Calculated properties

## the gas-phase dissociative ionization e⁻ + GaMe(SMe) → Ga(SMe) + CH3⁺ + 2 e⁻
B2GP-PLYP-D3(BJ)//ωB97X-D3(BJ) results
remark: not checked against measurements
0 K thermochemical threshold energy: 10.93 eV